Simulation summary

In6N3PAs2 (P31m) by r2SCAN+D4 -> density of states within about 0.4 eV of the Fermi level 0.125 states/eV per atom
chalcopyrite ZnSnAs₂ (I4̄2d), Ca(Zn), on 1 of 8 sublattice sites by DFT (PBEsol) -> substitution energy -0.4 eV
Mg₃Au₂In (Pmc2₁), neutral v(Au) (next to 1 In and 8 Mg), simulation box of 24 atoms by r2SCAN+rVV10 (remark: doubtful) -> density of states within about 0.4 eV of the Fermi level 0.289 states/eV per atom
Ca3La3Sn4 (Amm2), Y substituting for La (site 1 of 2), 1 in 9 by r2SCAN meta-GGA -> density of states within about 0.4 eV of the Fermi level 0.551 states/eV per atom
Mg2STe (R3m) by HISS+SOC -> computed widest gap near the Fermi level 2.397 eV, computed gap between filled and empty levels 2.397 eV
Si (P2₁/m), neutral Heᵢ, supercell size: 36 atoms, reference: pure elements by HSE06 hybrid DFT -> formation energy 0.3 eV
Na₂AgCl₃ (Immm), (001) surface plane, 11.7-Å-thick slab by HSE06 hybrid DFT -> computed smallest direct gap 4.118 eV
Sc3Ge4 (Cmcm), neutral Sc vacancy (7-fold site), 42-atom cell, Sc-rich by r2SCAN meta-GGA -> formation energy 3.4 eV
Ba₂Nb₂O₇ (Cmc2₁), Zr(Nb) (6-fold site), on 1 of 8 sublattice sites by HSE06 hybrid DFT -> computed widest gap near the Fermi level 1.797 eV, computed gap between filled and empty levels 1.796 eV, net spin moment of the cell 1 μB, largest spin moment on one atom 0.532 μB
Bi₂S₂Se (Immm), (010) surface plane, 13.8-Å-thick slab by r2SCAN meta-GGA -> ionization energy 5.4 eV
Zn₃SSe₂ (P3m1) by HSE06 hybrid DFT -> computed widest gap near the Fermi level 2.556 eV, computed gap between filled and empty levels 2.556 eV
Ta3ReSe8 (Imm2) by rev-vdW-DF2 (remark: doubtful: it includes the strain energy of another functional's geometry) -> formation energy -0.7 eV/atom
ordered In₀.₁₂₅Al₀.₈₇₅As (Pmm2), Zn(In), on 1 of 4 sublattice sites by DFT (PBEsol) -> substitution energy 0.5 eV
Mn₄CrO₈ (C2/m), Ni(Mn) (site 2 of 3), on 1 of 8 sublattice sites by r2SCAN+rVV10 (remark: not the ground state) -> density of states within about 0.4 eV of the Fermi level 0.138 states/eV per atom, spin polarisation near the Fermi level 20.51 %, net spin moment of the cell 33 μB, largest spin moment on one atom 4.121 μB
Zr3RhNi2Ga3 (P-62m), (10-10) surface, 6.0 Å film by MACE-MPA-0 (machine-learned potential) -> surface energy 2.0 J/m2
Mg₅Rh₄Pd (P4/mmm), (110) surface plane, 6.6-Å-thick slab by MS1 -> work function 4.4 eV